First-principles data

With DD-PBE0 on HSE06 geometries, we obtain for Li on Ga's site next to a vacancy of O in beta-Ga2O3 [C2/m] (charge +2, spin 1, on the Ga site with 4 O at a mean 1.84 Å and the O site with 3 Ga at a mean 1.91 Å, about Cs symmetry, nucleus: Ga with 6 O at 1.92 to 2.06 Å, 2.02 Å from the atom with the most spin, mean of 2 alike) (remark: the isotropic part lacks core polarization) an isotropic hf interaction constant a of ⁶⁹Ga of -26.1 MHz and a b(⁶⁹Ga) (axial hf term, A∥ = a + 2b) of -0.24 MHz.
Calculations on the (Be_Ga–Si_Ga) defect complex in ZB gallium arsenide (charge 0, Cs symmetry, local vibrational mode: the 3rd highest of 6) with r2SCAN yield a KE(defect Be)/KE(mode) of 0.92, a fractional contribution to the kinetic energy of the mode from one arsenic atom located 2.34 Å from the defect beryllium of 0.03, a fractional contribution to the kinetic energy of the mode from one arsenic atom located 2.31 Å from the defect beryllium of 0.02 and a displacement angle θ relative to ⟨110⟩ (defect Be) of 17 deg.
With HSE06//r2SCAN+rVV10, we obtain for the reaction HCl(g) → HCl(surface, split or whole) on HCl-adsorbed bixbyite Y2O3(111) (9.3 HCl/nm², initially bare) (1.94 nm² cell) (remark: not checked against measurements; a rebuilt layer, which a real surface needn't reach) an average reaction energy from 6.2 per nm² to this coverage of -0.69 eV.
Calculations on the reactant-side complex (gas-phase ligand exchange, MoBr4 + BCl3 → MoBr3Cl + BBrCl2) (triplet) with ωB97X-D3(BJ) yield an entropy change from the isolated reactants at 298 K and 1 bar of -130.9 J/(mol K), a total Hirshfeld charge of the reactant 1 fragment of 0.01 e and a spin density summed over the first reactant's atoms of 2.00.
Calculations on an O atom (bonded to O, and to Si of the surface; O-O 1.51 Å, O-surface Si 1.76 Å) of intact adsorbed O2 on Si0.5Ge0.5(100)-(2×1), with one Cl on each dimer atom (coverage 0.82 per nm²) with PBEsol ΔSCF on r2SCAN+rVV10 geometries (remark: one random arrangement of the alloy; at best metastable, as a reacted form is lower; a bond of the surface opens; less sure, as electrons probably drifted into a level that the hole pulls down) yield an O 1s BE (vs. E_vac of the adsorbate-free surface, one-point calibration to experiment) of 536.90 eV.
Calculations on the reaction TiCpCl3* → TiCl3* + (Cp)* on Al-terminated Al3Ti(110) precovered with 2.9 CH3CH(CH2)CH3 per nm² (1.4 nm² cell) with optB88-vdW//rev-vdW-DF2 (remark: the same calculation in rev-vdW-DF2 missed its lab check on clean surfaces' barriers; the barrier may be too high, as the path starts above the reactants' lowest state; the layer rearranges into a higher form than its reference, and a lower one may exist; the search may have missed a lower arrangement of the layer) yield a transition-state energy referenced to the vapor-phase reactant of 0.66 eV.
Calculations on an adsorbed Pt monomer on Au(111) stretched biaxially by 1.5% with r2SCAN+rVV10 (remark: this method missed its lab check on metal adatoms) yield an adatom adsorption energy E_ads (gas-phase atom as zero, negative if bound) of -4.334 eV.
Calculations on C_Si in β-silicon nitride (net spin 0 μB at charge -2 and 1 μB at charge -3) with r2SCAN (remark: one charge is never the lowest (negative U); one vibration describes it poorly; from an extrapolated curve; such values missed their lab check) yield a Huang–Rhys factor in charge state -3, starting from the geometry of charge state -2 of 47.